First-principles data

Q: What does HISS give for an H-occupied O vacancy in amorphous In-Hf oxide with In:Hf = 5:1 (E_F at the conduction band edge, referenced to half the total energies of O₂ and H₂) (remark: a learned potential made the glass; not checked against measurements)?
A: The formation energy spread (1σ) over sites at charge +1 is 0.38 eV.